Simulation summary

amorphous InGaO_x (In/Ga = 1/2), Ga atom (neighbours O at 1.85, 1.90, 2.04, 2.30 and 2.32 Å; H at 1.62 Å; nearest metal In at 2.96 Å; 1.62 Å from the defect) at interstitial H (charge -1; as H on metal; nearest metals Ga at 1.6 Å, In at 2.1 Å, Ga at 2.8 Å, Ga at 2.8 Å and Ga at 2.8 Å)
functional: HSE06 on r2SCAN geometries
remark: such values missed their lab check; a learned potential made the glass; usually not the lowest form at this charge
⁷¹Ga quadrupolar coupling constant C_Q: -32.9 MHz
quadrupole asymmetry parameter η: 0.66

one excess Zr atom in hydrogenated a-SiN at 20 at.% H, ensemble mean over amorphous models, lowest-energy site in each
functional: r2SCAN+rVV10 on r2SCAN geometries
remark: not checked against measurements; the glass is a bond-switching model
(+4/+2) CTL above the VBM: 0.15 eV

surface reaction CH3OH* → CH3O* + H* on the (111) face of iridium at an initial methylcyclopentadienyl (MeCp) coverage of 1.9 nm⁻², surface cell area 1.61 nm²
functional: r2SCAN+rVV10//rev-vdW-DF2
remark: not checked against measurements
reaction energy at infinite separation of the adsorbed species: -0.10 eV

product complex for the gas-phase ligand-exchange reaction CoCl2 + Zn(C2H5)2 → Co(C2H5)Cl + Zn(C2H5)Cl, S = 3/2
functional: ωB97X-D3(BJ)
d(Zn–Cl) for the bond formed by the reaction: 2.31 Å
Mayer bond order of the Zn–Cl bond formed in the reaction: 0.55

reaction 7/3 Ti(C6H6)2(g) + 7 SiH2Cl2(g) → TiSi2(s) + 4/3 TiCl3(g) + 7/3 C6H6(g) + 5 SiCl2(g) + 7 C2H2(g) + 7 H2(g)
functional: RPBE//rev-vdW-DF2
remark: this method missed its lab check, putting depositions too far uphill
reaction energy (electronic): 18.59 eV
ΔrG at 200 °C, pi = 1 bar for every gas: 7.75 eV
ΔrG at 300 °C, pi = 1 bar for every gas: 5.73 eV
ΔrG at 400 °C, pi = 1 bar for every gas: 3.70 eV

Ru(0001) with one hcp-bound O atom per four top-layer Ru atoms (2×2 periodicity), C atom (bonded to 3 H and C; C-C 1.53 Å; one of 3 alike) of intact adsorbed Hf(NEtMe)4, θ = 0.57 nm⁻²
functional: PBEsol ΔSCF on r2SCAN+rVV10 geometries
remark: its lab check passed, but had no case like this; the hole is probably overscreened in this small cell; a charge-transfer final state, so the main line may lie higher
EB(C 1s) (EF = 0, calibrated to one experimental line): 285.64 eV

ordered Hf0.5Zr0.5O2 (space group Pc), vacancy–tungsten complex (Va(Zr)–W(Hf)), polar orthorhombic phase, Hf and Zr in alternate (001) planes, charge -1, spin 1/2, about C1 symmetry, nucleus: W with 7 O at 1.82 to 2.38 Å, part of the defect, 4.86 Å from the atom with the most spin
functional: DD-PBE0 on HSE06 geometries
remark: transition-metal guests' couplings missed their lab check; this charge is never the stable one; the PAW potential made test molecules' isotropic parts too large; the isotropic part lacks core polarization
¹⁸³W Fermi contact coupling a_iso: -0.04 MHz

gas-phase ligand-exchange reaction Sc(C2H5)Cl2 + Zn(C2H5)2 → Sc(C2H5)2Cl + Zn(C2H5)Cl
functional: collision-limit rate theory on r2SCAN-D4//ωB97X-D3(BJ)
remark: not checked against measurements; no saddle was found, and the real rate may be far lower
log10 k∞ at 100 °C (upper limit, k∞ in cm³ molecule⁻¹ s⁻¹): -18.4
log10 k∞ at 200 °C (upper limit, k∞ in cm³ molecule⁻¹ s⁻¹): -16.6
log10 k∞ at 300 °C (upper limit, k∞ in cm³ molecule⁻¹ s⁻¹): -15.3
log10 k∞ at 400 °C (upper limit, k∞ in cm³ molecule⁻¹ s⁻¹): -14.5